Computed values

## the aqueous cleavage of the Si-O bond of Si(CH=CH2)(CH3)2-OSiH3 (a cluster model of a silylated oxide or low-k film) by F⁻, 3 further explicit waters, etchant at 1 mol/L, associative path
ωB97M-V/C-PCM//B3LYP-D4 results
remark: this method missed its lab check
free energy of the pre-reaction complex with respect to the isolated reactants at 25 °C: 43.3 kJ/mol
ΔG‡(TS1) vs. separated reactants (Si–F formation, 25 °C): 83.6 kJ/mol
free energy ΔG of the reaction intermediate referenced to infinitely separated reactants (adduct, 25 °C): 67.0 kJ/mol
Gibbs energy of the Si–O cleavage transition state (TS2) at 25 °C measured from the reactants at infinite separation: 73.0 kJ/mol
Gibbs free energy of the product complex relative to the separated reactants at 25 °C: 62.1 kJ/mol

## a-InZnO (In:Zn = 2:1), Zn atom (bonded to 4 O; 2.19 Å from the defect) at an O vacancy holding two H (charge +2; as one H on metal and a hydroxyl; the missing O was bonded to 2 In and 2 Zn; nearest metals Zn at 2.2 Å, In at 2.2 Å, Zn at 2.3 Å, In at 2.6 Å and In at 2.9 Å)
r2SCAN results
remark: not checked against measurements; a learned potential made the glass; includes a lasting rearrangement of the glass; without the cell's charged background, about 0.2 eV higher per unit of positive charge; with the core hole its sign may differ
initial-state Zn 1s binding energy relative to the average for zinc in the defect-free film: 0.37 eV
initial-state ΔBE(Zn 1s) vs. the same atom without the defect: 0.37 eV

## ordinary bond between two C atoms close to where SiO2 meets the polar faces of 4H-SiC (interface model 4), 1.1 Å into the 4H-SiC from interface 1, the Si face, (0001), of 4H-SiC against SiO2, total charge +1, reaction: among the atoms of C-H-C, a step that breaks C-H and forms C-C and O-H
HSE06 + transition-state theory with a kT/h prefactor results
remark: one path at one site in one model; a more direct path may be much lower; not checked against measurements
log10 of the ZPE-corrected forward rate constant in s⁻¹ at 125 °C: -1.5
log10 of the ZPE-corrected forward rate constant in s⁻¹ at 400 °C: 4.6

## amorphous In-Ga-Zn oxide (In:Ga:Zn = 1:3:2), O atom (of a hydroxyl; neighbours Zn at 2.00 Å (which has 4 O), Ga at 2.14 Å (5 O), In at 2.46 Å (6 O); H at 0.970 Å; 0.97 Å from the defect) at interstitial H (charge -1; as a hydroxyl; nearest metals Zn at 2.7 Å, Ga at 2.7 Å, Ga at 2.9 Å, In at 2.9 Å and Ga at 3.2 Å)
HSE06 on r²SCAN geometries results
remark: such values missed their lab check; a learned potential made the glass; metals trap two of the electrons, and in HSE06 such forms are almost never as stable as charge +1
electric quadrupole coupling constant C_Q of the O-17 nucleus: -6.47 MHz
electric-field-gradient (EFG) asymmetry η: 0.30

## α-quartz SiO2 [P3221], interstitial Ir, charge 0, spin 1/2, about C1 symmetry, nucleus: O with 2 Si at 1.61 to 1.63 Å, 2.91 Å from the atom with the most spin
PBEsol on HSE06 geometries results
¹⁷O isotropic hyperfine coupling constant: -6.75 MHz
electron–nuclear dipolar coupling constant T for ¹⁷O (A∥ = A_iso + 2T): -2.59 MHz
¹⁷O nuclear quadrupole coupling e²Qq/h: -5.20 MHz
spin density integrated over the atom's Voronoi cell: 0.020 electrons

## bare hexagonal La2O3(0001), etch step *La + *OH + HBr(g) → *La-Br + H2O(g) (HBr turning OH into H2O; once the site has reacted with 1 HBr), 1.20 nm² surface cell
rev-vdW-DF2//r²SCAN+rVV10 results
remark: not checked against measurements
energy of the separated products relative to the separated reactants: -0.56 eV

## Aurivillius-phase SBT [#36], Ba substituting for Sr (Ba(Sr)), Δμi = 0 for all elements, relative to the elemental phases
HSE06 results
remark: not checked against measurements
defect formation energy E^f for a mid-gap Fermi level: 0.52 eV
preferred defect charge q with the electron chemical potential at mid-gap: 0.00 e
formation energy at the VBM for charge state 0: 0.52 eV

## amorphous multicomponent oxide with In, Ga and Zn cations in a mole ratio of 2:3:1, O atom (bonded to 3 Ga at 1.86 to 1.94 Å), defect-free, melt-quenched sample 4
HSE06 on r²SCAN geometries results
remark: such values missed their lab check; a learned potential made the glass
electric quadrupole coupling constant C_Q of the O-17 nucleus: 6.50 MHz

## amorphous multicomponent oxide with In, Ga and Zn cations in a mole ratio of 1:4:1, O atom (bonded to 1 In, 1 Ga and 1 Zn at 1.82 to 2.11 Å), defect-free, melt-quenched sample 5
r2SCAN results
remark: such values missed their lab check; a learned potential made the glass
electric quadrupole coupling constant C_Q of the O-17 nucleus: 5.32 MHz
electric-field-gradient (EFG) asymmetry η: 0.29

## amorphous multicomponent oxide with In, Ga and Zn cations in a mole ratio of 3:1:1, O atom (bonded to 3 In and 1 Ga; 3.96 Å from the defect) at an O vacancy holding two H (charge 0; as two H on metals; the missing O was bonded to 3 In and 1 Zn; nearest metals In at 2.1 Å, In at 2.1 Å, Zn at 2.3 Å, In at 2.5 Å and Zn at 2.9 Å)
LAK on r²SCAN geometries results
remark: such values missed their lab check; a learned potential made the glass
electric quadrupole coupling constant C_Q of the O-17 nucleus: 1.71 MHz

## amorphous form of Ga2O3, O atom (bonded to 3 Ga; 3.76 Å from the defect) (the lower in shift of 2 such) at interstitial H (charge +1; as a hydroxyl; nearest metals Ga at 2.4 Å, Ga at 2.4 Å, Ga at 2.6 Å, Ga at 2.7 Å and Ga at 3.4 Å)
r2SCAN results
remark: not checked against measurements; a learned potential made the glass; without the cell's charged background, about 0.2 eV higher per unit of positive charge; with the core hole its sign may differ
initial-state O 1s binding energy relative to the average for oxygen in the defect-free film: -0.17 eV
initial-state ΔBE(O 1s) vs. the same atom without the defect: 0.22 eV

## lone Co adatom on the Zn-alloyed Cu(100) surface, with Zn in 25% of top-layer sites
RPBE results
remark: not checked against measurements; the added element's arrangement is assumed
lowest hopping diffusion barrier: 0.610 eV
exchange-mechanism migration barrier of the adatom at the surface: 0.606 eV

## bimolecular gas-phase exchange RuOF4 + SiH2I2 → RuOF3I + SiH2FI
PBE0-D3(BJ)//ωB97X-D3(BJ) results
remark: not checked against measurements
singlet TS enthalpy relative to isolated reactants (T = 298 K): 23.1 kJ/mol

## V_O near the a-SiO2/β-Ga2O3(-201) interface, 1.0 Å into the β-Ga2O3 from interface 1, at a site bonded to 3 Ga + 1 Si
HISS results
remark: one site in one model; shallow levels aren't counted
favoured charge state q at EF = E_VBM of β-Ga2O3: 2 e
stable charge state at EF = CBM of β-Ga2O3: 0.00 e

## Si–N bond cleavage by aqueous OH⁻ in the silicon nitride cluster model SiF3-NHSiH3, 2 additional explicit water molecules, 1 M etchant, associative mechanism
PBE0-D3(BJ)/SMD//B3LYP-D4 results
remark: this method missed its lab check; ωB97M-V's Si-N barriers are far below those from measured etch rates
Gibbs free energy barrier at 25 °C (largest rise from the reactants or any preceding minimum): 52.2 kJ/mol
log10 of the Eyring rate constant per bond (s⁻¹) at 25 °C and 1 M etchant: 3.6

## an O vacancy near the interface of HfO2/SiO2 on Si(001), 0.4 Å into the amorphous SiO2 from interface 3, the second interface of SiO2 with HfO2, at a site bonded to 2 Hf + 1 Si
HSE06 results
remark: one site in one model
total spin magnetisation in charge state +2: 0.00 Bohr magnetons
shortest distance between neighboring atoms across the vacancy, Si-Hf, charge state +2: 3.68 angstrom

## Mn_6 on clean InP(110), before reaction with the surface
HSE06+D3(BJ)//r²SCAN+rVV10 results
remark: the same calculation in r2SCAN+rVV10 missed its lab check; a larger cell may hold a lower, longer shape; rests on an intact structure that is metastable against reacting with the surface; the program warned about an electronic state; the flat form isn't level
energy change on going from the flat-lying to the heaped or upright form: 0.34 eV

## wurtzite aluminium nitride [#186], pair made of Mg substituting for Al and Mg substituting for Al (Mg(Al)–Mg(Al)), charge-state-specific ground-state geometry
HSE06 results
remark: a charge isn't stable at this strain; not checked against measurements
CTL (+1/0) referenced to the valence band edge, +2% in-plane biaxial strain on (001): -0.231 eV

## Rh2Si [#62], (001) cleavage, structure type: Co2Si, cell edges: b < a < c, plane spacing at cut: 0.80 Å, termination: Rh (both sides)
r2SCAN results
remark: r2SCAN probably overstates the clean faces' magnetism
traction at a rigid opening displacement of 1.05 Å: 23.2 GPa
traction at a rigid opening displacement of 1.4 Å: 17.5 GPa
traction at a rigid opening displacement of 1.9 Å: 10.4 GPa
traction at a rigid opening displacement of 2.6 Å: 4.43 GPa
traction at a rigid opening displacement of 3.6 Å: 1.16 GPa

## SiMe3(NMe2) adsorbed on β-Si3N4(0001) with 6.0 Si-H and 6.0 NH per nm², intact molecule, surface coverage 0.67 nm^-2
RPBE-D3//r²SCAN+rVV10 results
remark: not checked against measurements
adsorbate binding energy Eb (more negative = stronger binding): -0.62 eV

## AuAl [P21/m], interstitial Al, cell with β = 92°
RPBE results
remark: the same calculation in r2SCAN missed its lab check on diffusion in compounds; a lower path may exist; the path runs obliquely to this direction
migration barrier across (001): 0.64 eV
activation energy of diffusion, formation plus migration, across (001), stoichiometric crystal at 300 °C: 2.35 eV

## O at the Σ3 (111)[1-10] symmetric tilt grain boundary (coherent twin) in fcc Ir, substituting for Ir, 1.3 solute atoms per nm²
LAK + Landauer transport results
remark: the same calculation in r2SCAN missed its lab check on pure metals' clean boundaries; may not be converged
change in specific resistance relative to the clean grain boundary: 0.126 fΩ m²
area-normalized resistance: 0.226 fΩ m²
average electron reflection coefficient: 29.6 %
area-normalised Landauer conductance, G/A: 1.310 ×10¹⁵ S/m²

## amorphous multicomponent oxide with In, Ga and Zn cations in a mole ratio of 1:3:6, random atom, non-defective
r²SCAN ΔSCF results
remark: not checked against measurements; a learned potential made the glass
average Ga 2p binding energy shift of 16 sites with respect to the Ga average in the defect-free film: 0.00 eV
Ga 2p chemical shift with respect to the average Ga 2p binding energy in the defect-free film, lowest of 16 sites: -0.35 eV
Eb(Ga 2p, highest of 16 sites) − Eb(Ga 2p, defect-free film mean): 0.38 eV
Ga 2p binding energy shift scatter (1σ, 16 sites): 0.22 eV
site-averaged Ga 2p CLS in 4-fold oxygen coordination (13 sites, site BE minus mean Ga BE in the defect-free film): 0.03 eV
site-averaged Ga 2p CLS in 5-fold oxygen coordination (3 sites, site BE minus mean Ga BE in the defect-free film): -0.15 eV

## monoclinic HfO2(001) film on an amorphous SiO2 substrate, Hf atom (bonded to 6 O at 2.02 to 2.64 Å and 1 Si at 2.69 Å; 1.9 Å from the defect's centre; 1.1 Å into the monoclinic HfO2 from the interface) at an O vacancy (charge -1; spin moment 1 μB; 0.6 Å into the amorphous SiO2 from the interface) in a stack
HSE06 results
remark: one small model of the interface
IAO partial charge on Hf in the ground state: 1.07 e

## amorphous Sc2O3, reaction Sc-O + HF → Sc-F + H-O of one molecule with one Sc-O bond, at one 2.03 Å bond picked as typical, with the attacked Sc bonded to 6 O, and the leaving O to 4 Sc at angles of 92°, 98° and 119° to the bond
r²SCAN+rVV10 results
remark: this method missed its lab check on reaction energies; a learned potential made the glass; other bonds change too; the search is unsure in glasses with a metal; the molecule falls apart with no barrier; the attacked bond doesn't fully break; includes a lasting rearrangement of the glass
ΔEr with respect to the isolated gas molecule and the empty glass host (exothermic if < 0): -0.20 eV

## a-GaZnO (Ga:Zn = 5:1), O atom (neighbours Ga at 1.83 Å (which has 4 O), Ga at 1.87 Å (5 O), Ga at 1.88 Å (4 O)), quenched sample no. 4, free of defects, convolved with a 1 eV broadening function, energies calibrated on the observed peak of ZnO
r²SCAN with a full core hole results
remark: not checked against measurements; a learned potential made the glass
X-ray absorption cross-section σ at O K-edge peak 1 of 2: 1.56 Mb
σ_peak (O K-edge, 2nd of 2 peaks): 0.89 Mb

## amorphous multicomponent oxide with In, Ga and Zn cations in a mole ratio of 1:1:2, O atom (bonded to 1 In and 2 Ga; 2.67 Å from the defect) at an O vacancy with one H 3.1 Å away (charge -1; as H on metal; the missing O was bonded to 2 Ga and 1 Zn; the metals nearest to the vacant site are In at 1.8 Å, Zn at 2.1 Å, Ga at 2.7 Å, In at 3.0 Å and Ga at 3.1 Å)
r2SCAN results
remark: such values missed their lab check; a learned potential made the glass; it may ionize in a larger cell; metals trap two of the electrons, and in HSE06 such forms are almost never as stable as charge +1
electric quadrupole coupling constant C_Q of the O-17 nucleus: 5.83 MHz
electric-field-gradient (EFG) asymmetry η: 0.37

## pristine Pt(111), ordered monolayer of the thiol C10H5F17S (R-SH → RS* + ½ H2, R = 1H,1H,2H,2H-perfluorodecyl), coverage 2.5 molecules nm⁻², 1 per surface cell
rev-vdW-DF2 results
remark: this kind of calculation missed its lab check; such changes were mostly too negative
overlayer-induced change in work function ΔW: -0.75 eV

## amorphous InGaZnO4 with 6.9 OH groups/nm², surface O atom (bonded to Ga, and to Mo of the adsorbate; 0.6 Å below the adsorbate-free surface's top heavy atom) beside the adsorbed product of the step O-MoF5* + H2O → O-MoF4(OH)* + HF (earlier: MoF6 binds at O-H and loses F as HF), at a coverage of 0.86/nm²
r²SCAN on r²SCAN+rVV10 geometries results
remark: one small patch, and a learned potential made the glass; the surface is metastable, as it has a lower form; the product may have lower forms
ground-state q_Bader(O): -0.98 e

## bare W(110), C atom (in CH3; bonded to 3 H, and to 3 W of the surface) of reacted Pt(MeCp)Me3 (split into C8H13Pt (on W) and CH3 (on W)), coverage 0.88 per nm²
PBEsol ΔSCF on r²SCAN+rVV10 geometries results
remark: not checked against measurements; other products may be lower
C 1s XPS chemical shift vs. C bonded to 3 H and Pt in gas-phase (MeCp)PtMe3 (adsorbate-free surface work function added): -0.21 eV

## the gas-phase protolysis Ga(C2H5)3 + HBr → Ga(C2H5)2Br + C2H6
ωB97M-V//ωB97X-D3(BJ) results
remark: this method missed its lab check on activation energies
singlet TS enthalpy relative to isolated reactants (T = 298 K): 5.2 kJ/mol

## HfO2 [Pca21], N on O's site next to Sc on Hf's site, charge +2, at a 3-fold site of O, C1 symmetry, local vibrational mode: the only one
r2SCAN results
remark: its lab check passed, but had no case like this
harmonic vibrational frequency: 932 cm^-1
harmonic vibrational frequency with the defect's ¹⁴N replaced by ¹⁵N: 912 cm^-1